Simulation summary

Within SOGGA, a (100)-oriented Ag6 Mg1 Pd2 surface in C2/m, No. 12 (11.5 Å slab) (remark: doubtful: it includes the strain energy of another functional's geometry) is found to have an E_surf of 1.34 J m⁻².